Computed values

| Compound | Space group | Theory | Result |
|---|---|---|---|
| ZrIrZnAl | No. 216 | r2SCAN | energy offset between the first and second valence bands 0.00 eV |
| LaMgSb2 | No. 129 | r2SCAN+rVV10 | real permittivity ε′ at 633 nm 6.0; optical dielectric constant (imaginary part, 633 nm) 8.2 |
| SrHf2F10 | C2/c | r2SCAN | DOS effective mass m_d* of the conduction band 5.5 m₀; conduction-band effective DOS at 300 K 3.2e+20 cm^-3; CB1–CB2 separation 0.05 eV; hole effective mass 13 m₀; effective hole mass for density of states calculations 11 m₀; effective density of states for holes at T = 300 K 8.6e+20 cm^-3 |
| KNa2POS3 | No. 8 | r2SCAN | DOS effective mass m_d* of the conduction band 3.0 m₀; conduction-band effective DOS at 300 K 1.3e+20 cm^-3; CB1–CB2 separation 0.99 eV; hole effective mass 1.4 m₀; effective hole mass for density of states calculations 1.9 m₀; effective density of states for holes at T = 300 K 6.6e+19 cm^-3 |
| KCu2MnCl6 | No. 15 | r2SCAN+U+rVV10 | ΔH_f -1.21 eV/atom |
| LaFeSi | No. 62 | r2SCAN | La 5d electron count per atom (filled states) 2.5; occupied La 5d band center relative to the Fermi level -2.44 eV; La 4f electron count per atom (filled states) 0.2; occupied La 4f band center relative to the Fermi level -1.69 eV; Fe 3d electron count per atom (filled states) 6.7; occupied Fe 3d band center relative to the Fermi level -2.47 eV |
| ScInS2 | No. 194 | r2SCAN | bulk elastic modulus 52 GPa |
| Ca3MnN4 | No. 31 | r2SCAN | ρ × λ (worst axis) 172 ×10⁻¹⁶ Ω m²; current spin polarization 100 % |